Calculations on CaPdIn3 in I4mm with r2SCAN yield a bulk modulus of 60 GPa.

With r2SCAN, we obtain for SrCa2Ga2Al2 in R-3m a mean interband ε2 from 800 to 2500 nm of 9.1.